HfAl2 (space group I4/mmm), fixed TiAl2 cell | PBEsol | theoretical band gap 0.00 eV